formula, system, functional, normal stress σ at a strain of 0% [GPa], normal stress σ at a strain of 3% [GPa], normal stress σ at a strain of 6% [GPa], normal stress σ at a strain of 9% [GPa], normal stress σ at a strain of 12% [GPa], normal stress σ at a strain of 15% [GPa]
Σ3 (111)[1-10] symmetric tilt grain boundary in bcc Mo, "laterally clamped tension normal to the boundary at 0 K, bicrystal with 30 sites, least width 4.5 Å, boundary spacing 14 Å, 450 eV energy cutoff, clean bicrystal length as gauge length, tension counted positive", RPBE, -0.8, 7.9, 15.0, 20.7, 25.3, 29.1